Computed values

With r2SCAN, we obtain for tetragonal Fe2CoPtNi2 (P4mm) ((110) in-plane biaxial strain of -2.4%) a lowest zone-centre optic mode frequency (negative when imaginary) of -269.5 cm^-1.
With r2SCAN+D4, we obtain for orthorhombic La2CuBiS5 (Ima2) a formation energy per atom of -1.64 eV per atom.